Simulation summary

Y on Hf's site in a stack of amorphous HfO2 between TiN(001) electrodes, 2.4 Å from the electrode's outer plane at interface 1, at a site bonded to 1 N + 5 O, 8.6×10¹³ per cm² by DFT (PBEsol) (remark: one site in one model) -> ΔN_Bader of the electrode due to the defect (positive for electrons gained) -0.29, net atomic charge of Y from Bader analysis 2.11 e
Mg on Hf's site in a stack of amorphous HfO2 between Ru(0001) electrodes, 2.9 Å from the electrode's outer plane at interface 1, at a site bonded to 5 O + 3 Ru, 10.5×10¹³ per cm² by DFT (PBEsol) (remark: one site in one model) -> ΔN_Bader of the electrode due to the defect (positive for electrons gained) -0.69, net atomic charge of Mg from Bader analysis 1.73 e